Simulation summary

compound, system, method, remark, mean bond length of Ti [Å], effective coordination number of Ti, mean bond length of Ce [Å], effective coordination number of Ce
α-PbO2-type TiO2 with 1 Ce substituted for Ti per 16 formula units, unstressed C2 phase, r2SCAN+rVV10, not checked against measurements; the α-PbO2-type cell's phonons weren't tested, 1.941, 5.5, 2.199, 5.8